| Crystal | Symmetry | Theory | Remark | Formation energy referenced to the Imma phases of ScLiHfSe₄ and ScAgHfSe₄ [meV atom⁻¹] |
|---|---|---|---|---|
| Sc2LiAgHf2Se8 | Imm2 | r2SCAN0 | doubtful: it includes the strain energy of another functional's geometry | 1.146 |